HISS predicts that a pair made of a Ga vacancy defect and Al replacing Ga in GaN (net spin 1 μB at charge -2 and 0 μB at charge -3) has a mass-weighted displacement ΔQ between the charge states (-2/-3) of 1.68 amu^½ Å and a largest displacement of an atom between the charge states (-2/-3) of 0.11 Å.
DFT (r2SCAN) gives diffusion of titanium along the Σ5 (310)[001] symmetrical tilt grain boundary in body-centered cubic tungsten (remark: this method missed its lab check) a migration barrier of the pair of substitutional Ti and a vacancy on W sites (along [001]) of 2.37 eV, a migration barrier of the pair of substitutional Ti and a vacancy on W sites (along [1-30]) of 2.49 eV, a migration barrier of the Ti interstitial or interstitialcy (along [001]) of 0.91 eV and a migration barrier of the Ti interstitial or interstitialcy (along [1-30]) of 0.91 eV.
DFT (r2SCAN) gives the recoil ejection of Ga from the surface of (110) face of In0.5Ga0.5As with no adsorbed species (kick 25° from the outward normal at a random open azimuth to the Ga atom, which has 3 Ga-As bonds to the surface and lies 0.84 Å below the highest atom, 1.46 nm² cell at 0 K) a mean length of its Ga-As bonds to the surface (before the kick) of 2.43 Å, a Bader charge of the kicked Ga (before the kick) of 0.64 e and a mean Bader charge of the As bonded to it (before the kick) of -0.67 e.
r2SCAN with HSE06 band edges + a hydrogenic model with r2SCAN's band mass predicts that an Ag interstitial defect in Ga7AlAs8 in F-43m, cubic (an ordered alloy) (remark: a lower state may be missing; spin-orbit coupling matters here, and is left out; less sure for a partly filled d or f shell) has a transition level above valence band (+1/0) of 1.48 eV and a transition level below conduction band (+1/0) of 0.01 eV.